Computed values

A (100) film of RbCaSb (about 11 Å thick, with Ba for the outermost Ca) was studied in HSEsol, where its calculated band gap equals 1.16 eV.